| formula | symmetry | functional | highest Mn on-site moment magnitude within atom-centered spheres [Bohr magnetons] | highest Zr on-site moment magnitude within atom-centered spheres [Bohr magnetons] |
|---|---|---|---|---|
| MnZr6Cl15 (manganese zirconium chloride) | Im-3m, no. 229 | HSE06 | 0.48 | 0.17 |